DFT results

Crystal	Space group	Case	Functional	Defect's formation energy in mid-gap, under the growth that favours it [eV]
LiMg2AlTe4	I-42m	Sb on Te's site	the study of a defect (r2SCAN+rVV10, against HSE06's band edges)	1.14
GaKNi2O6	P-31m	cobalt dopant on a nickel site	the study of a defect (r2SCAN, against HSE06's band edges)	0.72